## Cu2InBS4 (space group I-4), Sb substituting for S, 1 in 20
BEEF-vdW results
total spin moment per cell: 0.998 μB
largest on-site spin moment: 0.172 μB

## Mn₂MgP₂O₈F₂ (space group P1), V_{F}[0] (next to 1 Mg and 1 Mn), supercell of 30 atoms
DFT-r2SCAN results
total spin moment per cell: 17 μB
largest on-site spin moment: 4.112 μB

## cubic MgO₂, Nb_{Mg}, 1 in every 8 substituted
SCAN+rVV10 results
total spin moment per cell: 3 μB
largest on-site spin moment: 0.675 μB

## TaLaN₂O (space group Pmc2₁), V_{Ta}[0], supercell of 40 atoms
DFT-PBEsol results
remark: doubtful
total spin moment per cell: 2.987 μB

## CsSiP₂O₇F (space group P2₁), Ga_{Si}, 1 in every 4 substituted
DFT-PBEsol results
total spin moment per cell: 1 μB
largest on-site spin moment: 0.078 μB

## CsAg3F6 (space group P1), Cd substituting for Ag (site 1 of 3), 1 in 9
DFT-r2SCAN results
remark: doubtful
total spin moment per cell: 1 μB
largest on-site spin moment: 0.449 μB

## InNaSeTe (space group Cc), Bi_{Te}, 1 in every 8 substituted
DFT-r2SCAN results
total spin moment per cell: 0.998 μB
largest on-site spin moment: 0.341 μB

## LiBa4Ta3O12 (space group Im-3m), neutral Ta vacancy, 40-atom cell
DFT-r2SCAN results
total spin moment per cell: 5 μB
largest on-site spin moment: 0.976 μB

## PbK₂O₃ (space group Cmc2₁), P_{O} (next to 2 Pb), 1 in every 18 substituted
DFT-r2SCAN results
total spin moment per cell: 1 μB
largest on-site spin moment: 0.568 μB

## Ag₃ScAs₂O₇N (space group Cm), two widely spaced dopants
DFT-PBEsol results
total spin moment per cell: 1.996 μB
largest on-site spin moment: 0.455 μB

## Lu2SiO5 (space group P21/c), W substituting for Lu (site 2 of 2), 1 in 8
mBEEF results
total spin moment per cell: 3 μB
largest on-site spin moment: 2.272 μB

## Sc₂Mg₃SiO₈ (space group Cm), Bi_{Mg} (site 1 of 3), 1 in every 6 substituted
DFT-r2SCAN results
total spin moment per cell: 1 μB
largest on-site spin moment: 0.146 μB

## Cr2GaSe4 (space group Fd-3m), neutral Se-on-Ga antisite, 28-atom cell
HISS results
total spin moment per cell: 26.03 μB
largest on-site spin moment: 3.387 μB

## TaSrNO₂ (space group I4cm), V_{N}[0], supercell of 40 atoms
rVV10 results
remark: doubtful: the moment doesn't fit the electron count, so bands are partly filled on this k-mesh
total spin moment per cell: 0.778 μB
largest on-site spin moment: 0.026 μB

## Zn₂Sc₂O₅ (space group R3m), Zn_{Sc}[0] (5-fold site), supercell of 36 atoms
DFT-r2SCAN results
total spin moment per cell: 0.993 μB
largest on-site spin moment: 0.218 μB

## NbAlO₄ (space group P2), F_{O} (site 4 of 6), 1 in every 24 substituted
r2SCAN+D3(BJ)-ATM results
total spin moment per cell: 1 μB